Within DFT (r2SCAN), ZrSiP₂ in #6 is found to have a shortest Si–P distance of 2.22 Å and a shortest Zr–P distance of 2.71 Å. Within DFT (r2SCAN), Sc3As2 in Pnma is found to have a shortest Sc–As distance of 2.69 Å. Within DFT (r2SCAN), LaScIn2 in P4/mmm is found to have a shortest Sc–In distance of 3.09 Å and a shortest La–In distance of 3.43 Å. Within r2SCAN+rVV10, Rh₂TeSeBr₂ in #8 is found to have a shortest Rh–Se distance of 2.44 Å, a shortest Rh–Te distance of 2.55 Å and a shortest Rh–Br distance of 2.59 Å. PrNi₂Sn₂ in #139 was studied in DFT (r2SCAN), where its shortest Ni–Sn distance equals 2.50 Å and its shortest Pr–Ni distance equals 3.42 Å. Within DFT (r2SCAN), HfPd₂Au in #123 is found to have a shortest Hf–Pd distance of 2.82 Å and a shortest Pd–Au distance of 2.83 Å. KTl₂SbI₆ in #146 was studied in r2SCAN+rVV10, where its shortest Sb–I distance equals 3.02 Å, its shortest K–I distance equals 3.37 Å and its shortest Tl–I distance equals 3.47 Å. Within r2SCAN+rVV10, Cs₃Ca₂I₂Cl₅ in #139 is found to have a shortest Ca–Cl distance of 2.69 Å, a shortest Ca–I distance of 3.11 Å and a shortest Cs–Cl distance of 3.68 Å. BaInAs in #129 was studied in r2SCAN+rVV10, where its shortest In–As distance equals 2.55 Å and its shortest Ba–As distance equals 3.29 Å. Within DFT (r2SCAN), La₆FeAg₂ in #14 is found to have a shortest La–Fe distance of 2.62 Å and a shortest La–Ag distance of 3.15 Å. EuZn₂ in #74 was studied in DFT (r2SCAN), where its nearest-neighbour Zn–Zn distance equals 2.63 Å and its shortest Eu–Zn distance equals 3.13 Å. Cs3Mn2I8 in R-3m was studied in r2SCAN+U+rVV10, where its shortest Mn–I distance equals 2.65 Å and its shortest Cs–I distance equals 3.68 Å. CrOBr2 in Immm was studied in r2SCAN+U+rVV10, where its shortest Cr–O distance equals 1.79 Å and its shortest Cr–Br distance equals 2.52 Å. Zr₃Rh₉Sn₃Si₂ in #189 was studied in DFT (r2SCAN), where its shortest Rh–Si distance equals 2.38 Å, its shortest Rh–Sn distance equals 2.70 Å and its shortest Zr–Rh distance equals 2.70 Å. BaSr₂MnO₅ in #140 was studied in r2SCAN+U, where its shortest Mn–O distance equals 1.77 Å, its shortest Sr–O distance equals 2.50 Å and its shortest Ba–O distance equals 2.88 Å. GaAlSe₂ in #15 was studied in r2SCAN+rVV10, where its shortest Al–Se distance equals 2.37 Å and its shortest Ga–Se distance equals 2.92 Å. Within r2SCAN+U, MgFe₂AsO₄ in #15 is found to have a shortest Fe–O distance of 1.99 Å, a shortest As–O distance of 2.09 Å and a shortest Mg–O distance of 2.11 Å. Within r2SCAN+rVV10, KTlSe₃ in #36 is found to have a nearest-neighbour Se–Se distance of 2.40 Å, a shortest Tl–Se distance of 3.21 Å and a shortest K–Se distance of 3.26 Å. CsK₂CuO₂ in #139 was studied in DFT (r2SCAN), where its shortest Cu–O distance equals 1.78 Å, its shortest K–O distance equals 2.71 Å and its shortest Cs–O distance equals 3.05 Å. Within DFT (r2SCAN), CaCrIrO6 in P-31c is found to have a shortest Cr–O distance of 1.89 Å, a shortest Ir–O distance of 1.93 Å and a shortest Ca–O distance of 2.37 Å. Within DFT (r2SCAN), La₃Ir₂PtZn₃ in #189 is found to have a shortest Pt–Zn distance of 2.65 Å, a shortest Ir–Zn distance of 2.89 Å and a shortest La–Ir distance of 2.99 Å. ErCuAs₂ in #129 was studied in DFT (r2SCAN), where its shortest Cu–As distance equals 2.49 Å, its nearest-neighbour As–As distance equals 2.73 Å and its shortest Er–As distance equals 2.91 Å. Within DFT (r2SCAN), Sc₄GeBiSe₂ in #10 is found to have a shortest Sc–Ge distance of 2.73 Å, a shortest Sc–Se distance of 2.75 Å and a shortest Sc–Bi distance of 2.88 Å. HfCoIr in #74 was studied in DFT (r2SCAN), where its nearest-neighbour Co–Co distance equals 2.43 Å, its shortest Co–Ir distance equals 2.52 Å and its shortest Hf–Co distance equals 2.87 Å. Ni₂Pt₅Si in #55 was studied in DFT (r2SCAN), where its shortest Pt–Si distance equals 2.46 Å and its shortest Ni–Pt distance equals 2.58 Å. TiNb₇ in #139 was studied in DFT (r2SCAN), where its nearest-neighbour Nb–Nb distance equals 2.83 Å and its shortest Ti–Nb distance equals 2.86 Å. CaGd₂Cu₂Al₇ in #166 was studied in DFT (r2SCAN), where its shortest Cu–Al distance equals 2.53 Å, its nearest-neighbour Al–Al distance equals 2.72 Å, its shortest Ca–Cu distance equals 3.19 Å and its shortest Gd–Al distance equals 3.22 Å. cubic antiperovskite Rb₃OBr was studied in r2SCAN+rVV10, where its shortest Rb–O distance equals 2.71 Å and its shortest Rb–Br distance equals 3.84 Å. Cs₃ZrF₇ in #8 was studied in DFT (r2SCAN), where its shortest Zr–F distance equals 2.04 Å and its shortest Cs–F distance equals 2.89 Å. C10H9F3N2O in P21 was studied in r2SCAN+rVV10, where its shortest H–O distance equals 0.99 Å, its shortest H–N distance equals 1.02 Å, its shortest C–H distance equals 1.08 Å, its shortest C–N distance equals 1.29 Å, its shortest C–F distance equals 1.34 Å and its nearest-neighbour C–C distance equals 1.39 Å. Within r2SCAN+U, Cs2BaU2O7 in I4/mmm is found to have a shortest U–O distance of 1.98 Å, a shortest Ba–O distance of 2.96 Å and a shortest Cs–O distance of 3.14 Å. Within r2SCAN+rVV10, Tl₂UTe₃ in #12 is found to have a shortest U–Te distance of 3.05 Å and a shortest Tl–Te distance of 3.31 Å.